DFT results

HSE06 hybrid DFT gives KCaMnCl₅ [C2/c] a maximum magnitude of the atomic-sphere moment μ(Mn) of 4.35 μB.